Calculated properties

InSbSe (P3m1) by r2SCAN+rVV10, averaged at 300 K -> mean hole mass 0.14 mₑ
ThTe3 (P21/m) by r2SCAN+rVV10, averaged at 300 K -> mean hole mass 1.18 mₑ
NaMn2SbSe (I4mm) by r2SCAN, averaged at 300 K -> mean hole mass 0.43 mₑ
Ba2BiNbO6 (R-3) by a calculation of effective masses (r2SCAN on HSE06's structure, without spin-orbit coupling) -> mean hole mass 0.43 mₑ, density-of-states mass of the electrons 1.36 mₑ, electron mass in the lightest direction 0.60 mₑ, electron mass in the heaviest direction 0.63 mₑ, electrons' distance to the next band at their edge 0.37 eV, density-of-states mass of the holes 0.71 mₑ
barium yttrium tantalate (Ba2YTaO6) (Fm-3m) by a calculation of effective masses (r2SCAN on HSE06's structure, without spin-orbit coupling) -> mean hole mass 2.21 mₑ, density-of-states mass of the electrons 2.45 mₑ, electron mass in the lightest direction 0.66 mₑ, electron mass in the heaviest direction 0.66 mₑ, electrons' distance to the next band at their edge 0.00 eV, density-of-states mass of the holes 7.20 mₑ
copper iron sulfide (CuFeS2) (I-42d) by r2SCAN+rVV10, averaged at 300 K -> mean hole mass 1.02 mₑ
Ca2InS2Br3 (C2/m) by r2SCAN+rVV10, averaged at 300 K -> mean hole mass 1.26 mₑ
ThSe2 (Pnma) by r2SCAN+rVV10, averaged at 300 K -> mean hole mass 0.55 mₑ
NaScSn (P4/nmm) by r2SCAN, averaged at 300 K -> mean hole mass 1.80 mₑ
thallium gallium diselenide (TlGaSe2) (I4/mcm) by r2SCAN+rVV10, averaged at 300 K -> mean hole mass 0.581 mₑ
vacancy-ordered double perovskite K2PdCl6 (Fm-3m) by r2SCAN+rVV10, averaged at 300 K -> mean hole mass 1.73 mₑ
cesium chromium tribromide (CsCrBr3) (C2/c) by r2SCAN+rVV10, averaged at 300 K -> mean hole mass 6.86 mₑ
W2Mo3Se2S8 (P3m1) by r2SCAN+D4, averaged at 300 K -> mean hole mass 0.84 mₑ
Li2BaCaBi2 (P-3m1) by r2SCAN+rVV10, averaged at 300 K -> mean hole mass 0.19 mₑ
HgNbO3 (P-3) by r2SCAN+rVV10, averaged at 300 K -> mean hole mass 1.02 mₑ
Y3InSb4O16 (P2/c) by a calculation of effective masses (r2SCAN on HSE06's structure, without spin-orbit coupling) -> mean hole mass 9.24 mₑ, density-of-states mass of the electrons 0.57 mₑ, electron mass in the lightest direction 0.35 mₑ, electron mass in the heaviest direction 3.70 mₑ, electrons' distance to the next band at their edge 1.21 eV, density-of-states mass of the holes 7.20 mₑ